Computed values

optB88-vdW//r2SCAN+rVV10 gives the reaction Mo(NtBu)2(NMe2)2 → Mo(NtBu)2(NMe2)* + NMe2* (Mo(NtBu)2(NMe2)2 = bis(tert-butylimido)bis(dimethylamido)molybdenum) at a full inhibitor layer of bis(dimethylamino)dimethylsilane (bound by SiMe2(NMe2)2 → SiC6H17N2* + ½ H2; 2.0 per nm²) on pristine Mo(110) (1.54 nm² cell) (remark: not checked against measurements; a product has no bond to the surface, and might desorb; the inhibitors move aside, over an unknown barrier) a final-state energy with products adsorbed, relative to reactants at infinite separation of -0.38 eV.
RPBE//r2SCAN+rVV10 predicts that the removal of one surface atom as PtI3(g) on initially bare Pt(111), after adsorbing 11.2 I per nm² (0.80 nm² cell) (remark: not checked against measurements; a rebuilt layer, which a real surface needn't reach; an upper bound) has an energy cost of removal at the easiest site found, with any ligands abstracted from the surface of 1.01 eV.
r²SCAN predicts that cleavage along the (211) plane of nickel monoaluminide (Pm-3m, #221) (cut between atomic planes 1.17 Å apart, with Ni and Al outermost on both sides) has a rigid-body separation energy E_sep at a crack opening of 0.15 Å of 0.125 J m-2, a rigid-body separation energy E_sep at a crack opening of 0.3 Å of 0.424 J m-2, a rigid-body separation energy E_sep at a crack opening of 0.45 Å of 0.816 J m-2, a rigid-body separation energy E_sep at a crack opening of 0.6 Å of 1.242 J m-2, a rigid-body separation energy E_sep at a crack opening of 0.8 Å of 1.810 J m-2 and a rigid-body separation energy E_sep at a crack opening of 1.05 Å of 2.453 J m-2.
rev-vdW-DF2//r2SCAN+rVV10 predicts that the reaction O-H* + Hf(NO3)4 → O-Hf(NO3)3* + HNO3 on amorphous Al2O3 surface with an OH density of 7.2 nm⁻² (1.11 nm² cell) (remark: not checked against measurements; one patch of a glass that a learned potential made; other bonds change too; the slab has a lower form) has a final-state energy with products adsorbed, relative to reactants at infinite separation of -1.12 eV, an overall energy change of reaction from isolated reactants to isolated products of -0.58 eV and a desorption energy of the gaseous by-product of 0.54 eV.
r2SCAN+rVV10 predicts that HNEtMe adsorbed on bare TiN(100) (coverage 0.86 per nm², intact) has a length of the shortest adsorbate-to-surface N-Ti bond of 2.36 Å, a largest C-N bond length change, adsorbed minus free molecule of 0.023 Å and a largest C-H bond length change, adsorbed minus free molecule of -0.014 Å.
r2SCAN-D4//ωB97X-D3(BJ) predicts that the gas-phase dissociative electron attachment e⁻ + ZrF4(OH2) → ZrF3(OH2) + F⁻ (remark: not checked against measurements) has a thermochemical reaction threshold ΔE(0 K) of 3.43 eV.
harmonic transition-state theory on optB88-vdW//rev-vdW-DF2 predicts that the elementary step CH2CCHCH* + * → CHCHCCH* + H* on Ru(10-15) (remark: the same calculation in rev-vdW-DF2 missed its lab check on barriers) has a log10 of the forward rate constant in s⁻¹ at 200 °C of 8.1, a log10 of the forward rate constant in s⁻¹ at 300 °C of 9.0, a log10 of the forward rate constant in s⁻¹ at 400 °C of 9.6 and a common logarithm of the rate constant of the back reaction in s⁻¹ per site, at 300 °C and unit coverages of 5.9.
B2GP-PLYP-D3(BJ)//ωB97X-D3(BJ) predicts that the gas-phase dissociative ionization e⁻ + BH(NMe3) → BH + NMe3⁺ + 2 e⁻ (remark: not checked against measurements; a ground state's spin is unsure) has a thermochemical reaction threshold ΔE(0 K) of 8.77 eV.
r2SCAN-D4//ωB97X-D3(BJ) predicts that the gas-phase abstraction Ir(EtCp)(cod) + OH → Ir(cyclo[C(CH2CH2)CHCHCHCH])(cod) + H2O (cod: 1,5-cyclooctadiene) (remark: the same calculation in ωB97M-V missed its lab check on activation energies) has a ΔH‡(298 K) relative to separated reactants on the doublet surface of -43.3 kJ mol⁻¹.
GGA-PBEsol gives Sn4 cluster on H-terminated Si(111) (one H per top Si atom) (lowest form found, unreacted with the surface) (remark: the same calculation in r2SCAN+rVV10 missed its lab check; rests on an intact structure that is metastable against reacting with the surface; the program warned about an electronic state; the flat form isn't level) a per-atom atomization energy of the supported cluster, to free atoms and the bare surface of 2.58 eV.
rev-vdW-DF2 gives the reaction AlH(CH3)Br(a) → Al(CH3)Br(a) + H(a) on Al-terminated γ-TiAl(110) (remark: this method missed its lab check) a forward activation barrier from the adsorbed reactant of 0.02 eV and an ETS relative to the gas-phase reactant of -1.80 eV.
rev-vdW-DF2 predicts that the decomposition of surface-bound Al(N(CH3)2)(C5H5) into adsorbed Al(N(CH3)2) and cyclopentadienyl fragments on the (110) face of RhAl terminated by aluminum and rhodium (remark: this method missed its lab check; no saddle, and the path may rise further; the top lies below the separated reactants or products) has an Ea along the proposed path (from the adsorbed reactant) of -0.01 eV.
transition-state theory on ωB97M-V//r2SCAN+rVV10 predicts that the reaction O-H* + Si(nPr)(OMe)3 → O-Si(nPr)(OMe)2* + MeOH (Si(nPr)(OMe)3 = trimethoxy(propyl)silane) on hydroxylated monoclinic ZrO2(-111), with 4.5 bridging OH per nm² (1.33 nm² cell, gas at 10 Pa) (remark: r2SCAN+rVV10 missed its lab check on sticking probabilities; includes a rearrangement of the surface) has an Arrhenius activation energy referenced to the adsorbed state at 250 °C of 0.58 eV and a log10 of the surface reaction rate constant relative to the adsorbed state, k in s⁻¹, T = 250 °C of 7.6.
r2SCAN + T-matrix and Boltzmann transport predicts that substitutional S (S_{Ge}) in germanium (charge +1, 1 unpaired electron, no free-carrier scattering, 1e20 defects/cm³) (remark: this method missed its lab check on dopants that give free carriers; leaves out scattering by the defect's spin or reorientation; sensitive to a small gap between the defect's levels) has an average inverse relaxation time for phonon-defect scattering at 0.5 THz of 0.23 ns⁻¹, an average inverse relaxation time for phonon-defect scattering at 1 THz of 5.1 ns⁻¹, an average inverse relaxation time for phonon-defect scattering at 1.5 THz of 51 ns⁻¹, an average inverse relaxation time for phonon-defect scattering at 2 THz of 83 ns⁻¹, an average inverse relaxation time for phonon-defect scattering at 3 THz of 40 ns⁻¹ and an average inverse relaxation time for phonon-defect scattering at 4 THz of 28 ns⁻¹.
PBEsol on r2SCAN+rVV10 geometries predicts that an isolated slab with 8 metal-atom layers built from bulk ferroelectric Pca21 HfO2 in the (101) orientation (polar axis c, 1×2 cell, with 1 × (OH⁻ added on the positive face and H⁺ added on the negative face) per 73 Å² cell) (remark: not checked against measurements) has a bulk energy difference ΔE, parent phase minus monoclinic (P21/c) phase of 60.0 meV per cation.
DFT-LDA gives polar Pca2₁ HfO2 containing Co on 3.12% of cation sites together with compensating O-site vacancies on 1.56% of O sites (stress-free, one quasi-random Hf31CoO63 cell, uniform polarization reversal through the tetragonal structure) (remark: the same calculation in r2SCAN+rVV10 missed its lab check; real films switch at far lower fields) an intrinsic coercive field for forward switching, from the steepest slope of the energy path of 15.2 MV/cm and an ideal coercive field from the steepest point of the switching energy profile, backward of 13.7 MV/cm.
LAK on r2SCAN geometries gives a Ga atom (bonded to 4 O; to 5 O without the defect; 2.53 Å from the defect) at an O vacancy (charge +2; the missing O was bonded to 1 In, 2 Ga and 1 Zn; nearest metals In at 2.2 Å, Zn at 2.4 Å, Ga at 2.5 Å, Ga at 2.8 Å and In at 3.1 Å) in amorphous InGaZnO4 quenched at 3 K/ps (remark: such values missed their lab check; a learned potential made the glass) a ⁷¹Ga QCC (C_Q) of 17.8 MHz.
HSE06 (relaxed in HSE06) predicts that H interstitial in amorphous In-Ga-Zn-O (In:Ga:Zn = 1:1:2) (162-atom sample no. 2, Fermi level at the conduction band minimum, against ½H2) (remark: a learned potential made the glass; not checked against measurements) has an E_form (q = +1, most stable site) of -0.73 eV and an E_form at the most stable site (q = -1, hydride only for q = -1) of 0.26 eV.
DD-PBE0 gives a peroxide defect (q = +2) formed by hole self-trapping in amorphous In-Ga oxide with In:Ga = 1:2 (on atoms within a few Å of an O site at the top of the valence band, originally bonded to Ga at 1.85 Å, Ga at 1.89 Å, Ga at 1.92 Å) (remark: a learned potential made the glass; not checked against measurements, and a related check on crystals missed; a single hole may be bound too weakly; one site in one model) a correlation energy U of -0.87 eV.
HSE06//r2SCAN+rVV10 gives the removal of one surface atom as InF3(g) on previously bare (111) facet of bixbyite-phase In2O3 on which O atoms at an areal density of 5.1 nm⁻² have each been replaced with 2 F (1.78 nm² cell) (remark: not checked against measurements; a rebuilt layer, which a real surface needn't reach; an upper bound) an energy cost of removal at the easiest site found, with any ligands abstracted from the surface of 4.36 eV.
rev-vdW-DF2//r2SCAN+rVV10 predicts that pyridine adsorbed on α-cristobalite SiO2(101) with 4.9 F per nm² (coverage 0.61 per nm², intact) (remark: not checked against measurements) has an adsorption energy (negative if bound) of -0.55 eV.
ωB97M-V//ωB97X-D3(BJ) predicts that the gas-phase ion-pair formation e⁻ + GeMeCl3 → GeMeCl2⁺ + Cl⁻ + e⁻ (remark: not checked against measurements) has a thermochemical reaction threshold ΔE(0 K) of 8.08 eV.
HSE predicts that Cl substituting for N (Cl_{N}) in gallium nitride (with the pure elements as reservoirs) (remark: not checked against measurements) has a midgap formation energy of 1.39 eV, a q minimizing the formation energy E_f(q) at EF = Eg/2 above the VBM of 2 e and a ΔEf(q = +2) with the Fermi energy at the VBM of -1.83 eV.
r2SCAN+rVV10 predicts that wurtzite AlN doped with Si (6.25% of cation sites), charge-compensated by cation vacancies (2.08% of cation sites) ((0001) film at +3% biaxial strain, one quasi-random Al44Si3N48 cell) has an average Born effective charge of Al perpendicular to the c axis of 2.55 e, a mean BEC of Al along c of 2.74 e, an average Born effective charge of Si perpendicular to the c axis of 3.10 e, a mean BEC of Si along c of 3.16 e, an average Born effective charge of N perpendicular to the c axis of -2.54 e and a mean BEC of N along c of -2.71 e.